Simulation summary

compound  case  theory  energy of zero-point vibrations [eV]
gaseous Co(CO)2(NO)(PMe3)⁻  doublet, anion of: dicarbonyl(nitrosyl)(trimethylphosphine)cobalt  ωB97X-D3(BJ)  3.727
gaseous V(NtBu)Br3  name: tribromo(tert-butylimido)vanadium  ωB97X-D3(BJ)  3.565
gaseous YCl2(NHtBu)⁻  doublet, anion of: (tert-butylamido)dichloroyttrium  ωB97X-D3(BJ)  3.780
gaseous PMe2(SiMe3)⁺  doublet, cation of: dimethyl(trimethylsilyl)phosphine  ωB97X-D3(BJ)  5.117